First-principles data

At the rev-vdW-DF2 level, the reaction Ru(C6H6)(chd)* + O* → Ru(cyclo[CCHCHCHCHCH])(chd)* + OH* on Ru(10-15) (chd: 1,3-cyclohexadiene) shows a C–H distance in the transition state, breaking bond of 1.46 Å, a H-O separation at the saddle point for the nascent bond of 1.28 Å, a magnitude of the TS imaginary frequency with the slab atoms held fixed of 1671 cm⁻¹, a q_Bader(ads) at the TS of -1.21 e and a ΔE_ZPE‡ for the forward reaction of -0.16 eV.
According to rev-vdW-DF2, the reaction Mo(EtCp)2* + O* → Mo(cyclo[C(CH2CH2)CHCHCHCH])(EtCp)* + OH* on Mo(110) has a C–H distance in the transition state, breaking bond of 1.59 Å, a H-O separation at the saddle point for the nascent bond of 1.10 Å, a magnitude of the TS imaginary frequency with the slab atoms held fixed of 540 cm⁻¹, a q_Bader(ads) at the TS of -2.22 e and a ΔE_ZPE‡ for the forward reaction of -0.12 eV.
At the rev-vdW-DF2 level, CHCHC* → CCHC* + H* on Rh(111) precovered with 4.0 N/nm² (1.01 nm² cell) (remark: the layer rearranges into a higher form than its reference, and a lower one may exist) shows a C–H distance in the transition state, breaking bond of 1.65 Å, a magnitude of the TS imaginary frequency with the slab atoms held fixed of 799 cm⁻¹, a q_Bader(ads) at the TS of -0.51 e and a ΔE_ZPE‡ for the forward reaction of -0.15 eV.
At the rev-vdW-DF2 level, the reaction cyclo[C(CH2CH3)CH2CH2CHCH]* → EtCpH* + H* on Ir(211) (EtCpH: 1-ethylcyclopentadiene) shows a C–H distance in the transition state, breaking bond of 1.41 Å, a magnitude of the TS imaginary frequency with the slab atoms held fixed of 616 cm⁻¹, a q_Bader(ads) at the TS of 0.01 e and a ΔE_ZPE‡ for the forward reaction of -0.11 eV.